Computed values

| Formula | Symmetry | Functional | Average volume per atom [Å³ per atom] |
|---|---|---|---|
| BaSr3S4 | Pm-3m | PET-OMAD-S (machine-learned potential) | 28.1 |
| HfSnC₂ | P4̄m2 | LDA | 15.6 |